First-principles data

[MACE-MPA-0 (machine-learned potential)] rhombohedral NiPt2Co (#166): shear modulus (Hill average) = 93.30 GPa, Young's modulus (Hill average) = 246.2 GPa, elastic constant C11 = 378.7 GPa, elastic constant C12 = 176.7 GPa, elastic constant C13 = 145.8 GPa, elastic constant C33 = 356.6 GPa
[SevenNet-l3i5 (machine-learned potential)] Li3TaO4 (Pmn21): shear modulus (Hill average) = 28.37 GPa, Young's modulus (Hill average) = 73.16 GPa, Poisson's ratio (Hill average) = 0.289, longitudinal speed of sound in a polycrystal = 4.519 km/s, transverse speed of sound in a polycrystal = 2.460 km/s, elastic Debye temperature = 359.2 K
[r2SCAN] hexagonal palladium silicide (remark: doubtful): shear modulus (Hill average) = 57.67 GPa, Poisson's ratio (Hill average) = 0.364, longitudinal speed of sound in a polycrystal = 5.340 km/s, transverse speed of sound in a polycrystal = 2.470 km/s, elastic Debye temperature = 342.8 K; vs experiment: Debye temperature = 337 K (calorimetric, low-temperature specific heat)
[MACE-MPA-0+D3(BJ) (machine-learned potential)] orthorhombic K2SiP2 (#72): shear modulus (Hill average) = 12.76 GPa, Young's modulus (Hill average) = 34.06 GPa, Poisson's ratio (Hill average) = 0.334, longitudinal speed of sound in a polycrystal = 4.894 km/s, transverse speed of sound in a polycrystal = 2.442 km/s, elastic Debye temperature = 274.9 K